Zn4Pd2La3Ca (C2) | GGA-PBEsol | speed of sound (longitudinal, polycrystalline) 3.809 km/s | S-wave velocity of the polycrystalline material 1.962 km/s | ΘD (elastic) 233.9 K